First-principles data

Hf0.5Zr0.5O2, tetragonal, S.G. P42/nmc, 6.25% of cation sites occupied by Ge, clamped to the polar phase's (111) plane at -2% biaxial strain, in its own lowest orientation, one quasi-random Hf15Zr15Ge2O64 cell | r²SCAN+rVV10 (remark: not checked against measurements; the tetragonal cell is distorted, and is tetragonal only on average) | tr(ε∞)/3: 4.83
amorphous InGaZnO4 of low density (4.75 g/cm³), Zn atom (neighbours O at 1.93, 1.98, 2.04 and 2.09 Å; nearest metal Ga at 2.99 Å; 2.55 Å from the defect) at interstitial H (charge +1; as a hydroxyl; nearest metals Zn at 2.4 Å, In at 2.5 Å, Zn at 2.6 Å, Ga at 3.3 Å and Ga at 3.7 Å) | DFT (r2SCAN) (remark: such values missed their lab check; a learned potential made the glass) | C_Q (e²qQ/h) of ⁶⁷Zn: -14.7 MHz | EFG asymmetry parameter η: 0.32
amorphous Si3N4 with surface densities of 4.3 NH2 and 4.3 NH per nm², reaction [C5H7O2]* + MoOF4 → F* + [C5H7O2]MoOF3 at a full inhibitor layer of acetylacetone (enol) (bound by Hacac + NH2* → C5H7O2* + NH3; 3.4 per nm²), less one molecule per cell,, 1.16 nm² cell | HSE06-D3(BJ)//r²SCAN+rVV10 (remark: not checked against measurements; its edge-sharing tetrahedra may be unusually reactive; one patch of a glass that a learned potential made; the slab has a lower form) | reaction energy with the products still adsorbed, referenced to the separated reactants: -0.43 eV | ΔE, separated reactants → separated products: -0.57 eV
Mo adatom (single) on Mo(110), top layer Mo_3W in composition | transition-state theory on r²SCAN+rVV10 (remark: not checked against measurements; the added element's arrangement is assumed) | hopping rate per path in the easiest direction at 25 °C: 13 s⁻¹ | hopping rate per path in the easiest direction at 100 °C: 2300 s⁻¹ | hopping rate per path in the easiest direction at 250 °C: 830000 s⁻¹ | hopping rate per path in the easiest direction at 400 °C: 2.2e+07 s⁻¹
reaction Ir(acac)3* → Ir(acac)2* + acac* on Ir(111) precovered with 1.9 acac per nm², 1.61 nm² cell, acac: acetylacetonate | optB88-vdW//rev-vdW-DF2 (remark: the same calculation in rev-vdW-DF2 missed its lab check on clean surfaces' barriers; the barrier may be too high, as the path starts above the reactants' lowest state; DFT didn't follow the whole path) | reaction barrier measured from the adsorbed reactant: 2.18 eV | ETS relative to the gas-phase reactant: 0.73 eV
amorphous In-Ga-Zn oxide (In:Ga:Zn = 1:2:1), O atom (bonded to 2 Ga and 1 Zn at 1.83 to 2.09 Å), defect-free, quenched sample 2 | HSE06 on r²SCAN geometries (remark: such values missed their lab check; a learned potential made the glass) | ¹⁷O quadrupole coupling constant (C_Q): 4.19 MHz
α-cristobalite SiO2(101) surface with 4.9 NH2/nm², band of the Si-N stretch of NH2 bonded to Hf and Si (mixed with the motion of the slab's own bonds; 2 modes per cell) at the reacting site after the step N-H* + HfCl4 → N-HfCl3* + HCl, 1.6 nm² cell | r²SCAN+rVV10 (remark: one of several forms of this termination; the product may have lower forms) | mean length of the bonds involved in the stretch: 1.740 Å | longitudinal interatomic force constant (Cartesian IFC) of the bond: 18.2 eV/Å² | contrib. of named motion to band: 66 %
surface reaction CH2C(O)CHC(CH2)O_ads → CH2C(CH)O_ads + CH2CO_ads over Ni(111) | rev-vdW-DF2 (remark: not checked against measurements) | ΔE of reaction with adsorbates at infinite separation: 0.86 eV
CH2NH(ads) → CH2N(ads) + H(ads) on Si-terminated Mo3Si(110) | harmonic transition-state theory on rev-vdW-DF2 (remark: this method missed its lab check on barriers) | log10 of the rate constant of the forward reaction in s⁻¹ at 200 °C: 1.1 | log10 of the rate constant of the forward reaction in s⁻¹ at 300 °C: 3.2 | log10 of the rate constant of the forward reaction in s⁻¹ at 400 °C: 4.8 | log10 of the reverse rate constant in s⁻¹ at 300 °C, per site at unit coverages: 3.8 | base-10 logarithm of the reactive sticking coefficient at 300 °C: -0.5
bare alpha-Al2O3 (0001), surface Al atom (bonded to 6 O; 0.7 Å below the adsorbate-free surface's top heavy atom) beside the adsorbed product of the step SiMe2(NMe2)2 → SiMe2(NMe2)* + NMe2*, coverage 0.73 per nm² | r²SCAN ΔSCF on r²SCAN+rVV10 geometries (remark: its lab check passed, but had no case like this; its calibration, in a metal, may not carry over; the product may have lower forms) | binding energy Eb of the aluminum 2p3/2 level with respect to the vacuum level of the surface without adsorbates (calibrated to one measured line): 78.86 eV
Ta(NH)Cl4* dissociation into TaCl4* + NH* on the nitrogen-terminated (10-11) surface of ε-TaN | harmonic transition-state theory on RPBE//rev-vdW-DF2 (remark: the barrier may be far too high, as the path may not begin at the reactant's lowest pose) | log10 of the reverse rate constant in s⁻¹ at 300 °C, per site at unit coverages: -3.1
clean (111) surface of copper, O atom (bonded to C, and to 2 Cu of the surface) of intact adsorbed HCHO, coverage 1.14 per nm² | r²SCAN ΔSCF on r²SCAN+rVV10 geometries | BE(O 1s) relative to the Fermi edge with single-line experimental calibration: 530.35 eV
gas-phase dissociative ionization e⁻ + NiCp → Ni + Cp⁺ + 2 e⁻ | PBE0-D3(BJ)//ωB97X-D3(BJ) (remark: not checked against measurements) | 0 K thermochemical threshold energy: 10.94 eV
amorphous oxide of Ga and Zn in the atomic ratio 5:1, O atom (of a hydroxyl; neighbours Ga at 1.88 Å (which has 5 O), Zn at 2.20 Å (5 O); H at 0.964 Å; 0.96 Å from the defect) at interstitial H (charge -1; as a hydroxyl; nearest metals Ga at 2.6 Å, Zn at 2.7 Å, Ga at 3.1 Å, Ga at 3.2 Å and Ga at 3.3 Å) | HSE06 on r²SCAN geometries (remark: such values missed their lab check; a learned potential made the glass; metals trap two of the electrons, and in HSE06 such forms are almost never as stable as charge +1; includes a lasting rearrangement of the glass) | ¹⁷O quadrupole coupling constant (C_Q): -7.07 MHz | EFG asymmetry parameter η: 0.35
the gas-phase reaction SnH2(OMe2) → SnH2 + Me2O | r²SCAN-D4//PBE0-D3(BJ) (remark: not checked against measurements) | bond dissociation enthalpy at 298 K: 68.2 kJ/mol
B_Al complexed with Sc_Al at the (21-30) wall between 180° domains in wurtzite-structured AlN, an IDB* with a kink every 2½ cells, whose step moves those kinks, charge 0, defect at (0.333, 0.667, 0) and (-0.333, 0.333, -0.5) of the non-polar parent's cell, one defect per 82 Å² of wall | r²SCAN on r²SCAN+rVV10 geometries (remark: not checked against measurements) | overall energy barrier for the domain wall to pass the defect, easier direction: 1.188 eV | overall activation energy for the domain wall to cross the defect, harder direction: 1.339 eV | pristine-wall migration barrier for the same area of wall: 1.027 eV
amorphous indium gallium zinc oxide with an atomic ratio of In:Ga:Zn = 2:1:1, Zn atom (bonded to 4 O; 2.35 Å from the defect) at interstitial H (charge -1; as H on metal; nearest metals In at 1.7 Å, Zn at 2.3 Å, Ga at 3.0 Å, In at 3.4 Å and In at 3.4 Å) | HSE06 on r²SCAN geometries (remark: such values missed their lab check; a learned potential made the glass; usually not the lowest form at this charge) | C_Q (e²qQ/h) of ⁶⁷Zn: -22.2 MHz
F on O's site in amorphous In-Zn oxide (In:Zn = 5:1), at an O site originally bonded to In at 2.09 Å, In at 2.10 Å, In at 2.16 Å, Fermi level at the conduction band minimum, against ½F2 and ½O2 | HISS (remark: a learned potential made the glass; not checked against measurements; one site in one model; may include the glass's own relaxation) | charged-state formation energy (q = +1): -1.01 eV
reaction Ni(iPr-amd)2* → Ni(iPr-amd)* + iPr-amd* on Ni/Si-terminated NiSi(111), iPr-amd: N,N'-diisopropylacetamidinate | optB88-vdW//rev-vdW-DF2 (remark: the same calculation in rev-vdW-DF2 missed its lab check; the barrier may be far too high, as the path may not begin at the reactant's lowest pose) | reaction barrier measured from the adsorbed reactant: 0.91 eV | ETS relative to the gas-phase reactant: -2.89 eV
electron-induced dipolar dissociation of gaseous Nb(O)H3 into O⁻ and NbH3⁺ | r²SCAN-D4//ωB97X-D3(BJ) (remark: not checked against measurements) | 0 K thermochemical threshold energy: 14.67 eV
isolated Sr⁰–Ag⁰ atom pair, lowest electronic state found, positive if the Ag end is positive | scalar-relativistic r²SCAN | dipole moment μ at an interatomic distance of 0.7 Å: -5.31 D | dipole moment μ at an interatomic distance of 0.8 Å: -4.58 D | dipole moment μ at an interatomic distance of 0.9 Å: -4.72 D | dipole moment μ at an interatomic distance of 1 Å: -5.19 D | dipole moment μ at an interatomic distance of 1.1 Å: -5.68 D | dipole moment μ at an interatomic distance of 1.2 Å: -6.08 D
missing O atom at the (010) 180° domain wall of ferroelectric orthorhombic HfO2 (space group Pca2₁), with the tetragonal pattern kept and the polar layers in register, charge 0, defect at (0.25, 0.25, 0.25) of the non-polar parent's cell, 4-fold O site, one defect per 53 Å² of wall, wall moving with oxygen staying in its cation tetrahedron | PBEsol on r²SCAN+rVV10 geometries (remark: not checked against measurements) | energy barrier for the DW to step through the point defect, easy direction of motion: 0.215 eV | barrier to the wall stepping through the defect in the less favorable direction: 0.290 eV | overall energy barrier for the domain wall to pass the defect, easier direction: 0.305 eV | overall activation energy for the domain wall to cross the defect, harder direction: 0.306 eV | pristine-wall migration barrier for the same area of wall: 0.234 eV
gallium monophosphide, interstitial Fe (Fe_i) | hybrid DFT (HSE06) | nearest-neighbor Fe-P distance (charge state +2): 2.38 Å | nearest-neighbor Fe-P distance (charge state +1): 2.35 Å | nearest-neighbor Fe-Ga distance (charge state 0): 2.43 Å
silicon-doped HfO2, orthorhombic, space group Pbcn (No. 60), 6.25% cation-site doping, stress-free, one quasi-random Hf30Si2O64 cell | HSE06 on r²SCAN+rVV10 geometries (remark: not checked against measurements) | relative energy with respect to the ferroelectric Pca2_1 phase: -24.6 meV per formula unit